DFT results

DFT-LDA run on Sc4Co2Au, (0001) film, about 14 Å thick (on the ordered crystal's own axes) finished: electronic density of states near the Fermi level (within about 0.2 eV) = 0.676 states/eV per atom
DFT-LDA run on GaAl2As2Sb in P1, neutral Al vacancy (site 3 of 4), 48-atom cell, from the pure elements (remark: doubtful: it includes the strain energy of another functional's geometry) finished: formation energy = 3.31 eV
hybrid DFT (HSE06) run on GeSi5 in Pmn21, (010) surface, 11.6 Å film, hydrogen-capped finished: electron affinity χ = 3.51 eV
SCAN run on monoclinic AlNaSe2 in C2/c finished: calculated energy band gap = 3.26 eV